{"formula": "ZrGeO4", "sg": "I41/a", "case": "Re substituting for Ge, 1 in 8", "xc": "mTASK", "net spin magnetization integrated over the cell [μ_B]": 0.997, "maximum local spin moment [μ_B]": 0.864}
{"formula": "LuScO₂(11-20) slab", "sg": "No. 166", "case": "6.9 Å thin film", "xc": "r2SCAN", "WF [eV]": 2.58}
{"formula": "MgZn₂S₂Te", "sg": "No. 44", "xc": "HSE06", "computed band gap [eV]": 2.05}
{"formula": "lutetium pyrogermanate", "sg": "No. 12", "xc": "AM05", "remark": "doubtful", "direction-averaged hole mass m_h (harmonic mean) [m0]": 2.815}